PET-OMat-S (machine-learned potential) run on Ti4RhCo in P4/mmm, no. 123, neutral Rh monovacancy, 24-atom cell, from the pure elements finished: formation energy = 2.56 eV
DFT (r2SCAN) run on YCo2Ga2 in I4/mmm finished: elastic constant C33 = 181.8 GPa, elastic constant C44 = 53.34 GPa, Poisson's ratio (Hill average) = 0.301, longitudinal speed of sound in a polycrystal = 5.226 km/s, transverse speed of sound in a polycrystal = 2.786 km/s, elastic Debye temperature = 368.7 K
hybrid DFT (HSE06) run on Pt2Ag3, slab model of the (110) surface, about 9 Å thick ({210} on the underlying cubic axes), with Cu for the outermost Ag finished: work function = 4.87 eV
DFT (PBEsol) run on Sr3In4Ga2 in C2/m, no. 12 (remark: without LO-TO splitting) finished: highest zone-center phonon frequency = 177 cm-1
DFT (r2SCAN) run on Hf3Ti2N5 in I4/mmm, no. 139, (001) slab, 11.0 Å film finished: work function = 2.09 eV
HSE12 run on Ir3Si2 in P-3m1, no. 164, (11-20) slab, 7.9 Å film (remark: doubtful: it includes the strain energy of another functional's geometry) finished: surface energy = 2.59 J/m2
DFT (PBEsol) run on SnZnO2 in P-1, neutral Sn interstitial, 32-atom cell, from the pure elements finished: formation energy = 1.98 eV
DFT (r2SCAN) run on Ba2CaNbO6 in C2/m, no. 12 finished: density of states within about 0.2 eV of the Fermi level = 0.932 states/eV per atom
hybrid DFT (HSE06) run on LaAs2 in P21/c, (001) surface, 15.2 Å film finished: electron affinity = 3.18 eV
hybrid DFT (HSE06) run on orthorhombic SrCuO2, Br on the O site (3-fold site), 1 in 16 finished: density of states within about 0.4 eV of the Fermi level = 0.122 states/eV per atom
DFT (LDA) run on Cd2Hg2STe3 in P1, no. 1, neutral Hg monovacancy (next to 2 S and 2 Te), 32-atom cell, from the pure elements (remark: doubtful: it includes the strain energy of another functional's geometry) finished: formation energy = 2.17 eV
DFT (r2SCAN) run on La5RuTe4 in I4/m, no. 87, (001) slab, 12.8 Å film finished: surface energy = 0.45 J/m2
DFT (r2SCAN) run on RhCo8S8 in I4/mmm, N substituting for S (5-fold site), 1 in 16 finished: lattice constant a = 6.914 Å, lattice constant c = 9.793 Å, mean distance from the doped site to its 5 nearest neighbours = 2.073 Å, change in volume per atom = -0.841 %
MACE-MPA-0+D3(BJ) (machine-learned potential) run on Re2SSeTe2 in P-1, no. 2 finished: volume = 21.6 Å³/atom
SevenNet-0 (machine-learned potential) run on W4Mn in I4/m, (100) surface, 6.9 Å film finished: surface energy = 3.85 J/m2
DFT (PBEsol) run on YPd6Sb4 in P-6m2, no. 187, neutral Xe in an interstitial position, 33-atom cell finished: density of states within about 0.4 eV of the Fermi level = 0.399 states/eV per atom
r²SCAN+SOC run on TaRuCu2 in I4/mmm, no. 139 finished: density of states within about 0.2 eV of the Fermi level = 0.393 states/eV per atom, mean Fermi velocity = 4.278 10⁵ m/s
HISS run on Mn4N3 in I4/mmm, no. 139, Cu on the Mn site (5-fold site), 1 in 20 finished: net spin moment of the cell = 2.57 μB, largest spin moment on one atom = 3.866 μB
PET-MAD-S 1.6 (machine-learned potential) run on Ta3MoS7Se in R3m, no. 160, neutral N in an interstitial position, 36-atom cell, from the pure elements (remark: doubtful: it includes the strain energy of another functional's geometry) finished: formation energy = 1.75 eV
hybrid DFT (HSE06) run on YAlGe in I4/mmm, no. 139, Hf on the Y site, 1 in 10 finished: density of states within about 0.4 eV of the Fermi level = 0.347 states/eV per atom
DFT (PBEsol) run on CsInVCl6 in P312, (11-20) surface, 13.0 Å film (remark: not the ground state) finished: surface energy = 0.25 J/m2
DFT (r2SCAN) run on BaMg2Ag4Zn in R-3m, Au substituting for Ag (13-fold site), 1 in 16 finished: substitution energy = -0.73 eV
hybrid DFT (HSE06) run on NiAs-type aluminum arsenide finished: density of states within about 0.4 eV of the Fermi level = 0.157 states/eV per atom
BEEF-vdW run on ZrNb2Mo2 in Cmcm, no. 63, (001) slab, 9.3 Å film finished: computed band gap = 0.00 eV
HSEsol run on Ag2Cu2TeO6 in C2/m, no. 12, (010) slab, 4.4 Å film (remark: not the ground state) finished: net magnetic moment = 0.18 μB/atom
WC run on SnAs (tin arsenide) in I4mm, no. 107, (100) slab, 7.9 Å film (remark: doubtful: it includes the strain energy of another functional's geometry) finished: surface energy = 0.64 J/m2
DFT (r2SCAN) run on IrGe4 in P3121, Mg substituting for Ir, 1 in 6 finished: density of states within about 0.4 eV of the Fermi level = 0.272 states/eV per atom
hybrid DFT (HSE06) run on MnFeSn4 in I422, no. 97, (100) slab, 6.5 Å film finished: density of states within about 0.2 eV of the Fermi level = 0.493 states/eV per atom, spin polarisation near the Fermi level = 3.18 %, largest spin moment on one atom = 3.975 μB
PET-OMat-S (machine-learned potential) run on Ti5Co6Zn in Immm (remark: without LO-TO splitting) finished: highest zone-center phonon frequency = 313 cm-1
DFT (PBEsol) run on TaAlN2 in P3m1 finished: elastic Debye temperature = 437.0 K
PET-OMAD-S (machine-learned potential) run on Zr2TiAu in P4/mmm (remark: without LO-TO splitting) finished: highest zone-center phonon frequency = 239 cm-1
PET-MAD-S 1.6 (machine-learned potential) run on FrPbCO3F in P-6m2, no. 187 finished: lowest optical phonon at the zone centre (negative if imaginary) = -127.0 cm⁻¹